Calculations on Sc_Hf in ordered Hf₀.₅Zr₀.₅O₂ in Pc (polar orthorhombic phase, Hf and Zr in alternate (001) planes, charge +1, spin 1, about C1 symmetry, nucleus: O with 2 Hf at 2.02 to 2.23 Å and 1 Zr at 2.17 Å, 2.56 Å from the atom with the most spin) with r2SCAN on HSE06 geometries (remark: a lower, rearranged state exists) yield a quadrupole coupling eQVzz/h of ¹⁷O of 1.89 MHz and a net spin on the atom (in its Voronoi cell) of 0.116 electrons.